crystal, space group, system, functional, remark, result
FeCoAl3, P4mm, -, r2SCAN, -, atomic volume 12.1 Å³ per atom
tetragonal Ni3Pd4Cu, P4mm, -, PBEsol+DMFT at 600 K with a fixed double counting, -, "minimum of the magnetic-ion character at the VBM and at the CBM (DMFT, 0 if gapless or if the gap is set by a wide band) 0.00 %"
monoclinic BaTi2Se5, P21/m, -, r2SCAN, -, atomic volume 25.5 Å³ per atom
triclinic Ag3Mn(NO3)F6, P1, -, r2SCAN, -, calculated Eg 1.86 eV
cubic Mn2TiSn, Fm-3m, "j: 0.9, double counting: fixed, bands: r2scan, kelvin: 600", "r²SCAN+DMFT at 600 K with J = 0.9 eV and a fixed double counting, paramagnetic", -, paramagnetic DMFT band gap 0.0 eV; maximum instantaneous local moment along a single axis (DMFT) 3.10 μ_B
Zn2BeO3, P21/c, -, r2SCAN, -, theoretical density 5.10 g/cm3; energy relative to the most stable decomposition products 59 meV atom⁻¹; crystal binding energy relative to isolated atoms 4.57 eV atom⁻¹
MgBe(SeO4)2, P-4, -, r2SCAN, -, atomic volume 15.2 Å³ per atom
tetragonal B3P3N8, P-4, -, HSE06, -, calculated minimum vertical gap between the valence and conduction bands 3.27 eV; theoretical density 3.57 g/cm3; energy relative to the most stable decomposition products 282 meV atom⁻¹
tetragonal NbFe12Co3Be32, I-4m2, -, r2SCAN, -, atomic volume 8.8 Å³ per atom
monoclinic Sr2Bi3RuO12, C2, "gap: HSE06, wavelength: 589, thickness: 500", "r²SCAN with independent particles and HSE06's gap, where absorption reaches 1 per μm", -, threshold energy hν for an absorption coefficient of 1 per micron 2.35 eV
monoclinic CrSnF7, P21/c, -, r²SCAN+U+rVV10, the magnetic order is undecided, maximum magnetic moment on an individual atom 2.39 μ_B; magnetization 0.33 T; energy of the lowest non-ferromagnetic order relative to the ferromagnetic state 0.0 meV per magnetic atom
La2YCuO5, P21/m, -, r2SCAN, -, theoretical density 5.86 g/cm3; crystal binding energy relative to isolated atoms 6.51 eV atom⁻¹
monoclinic CoRu3As8, P2/m, -, r2SCAN, -, calculated Eg 0.55 eV
NbFe2AlC2, P63/mmc, "(10-12) surface, no spin", PBEsol, -, γ_surf 2.32 J m-2
Sr6TiRu3TaO18, R3, -, HSE06, -, calculated minimum vertical gap between the valence and conduction bands 1.56 eV
Co3RhBi4, P-3m1, -, r²SCAN+rVV10, -, heat of formation 0.14 eV atom⁻¹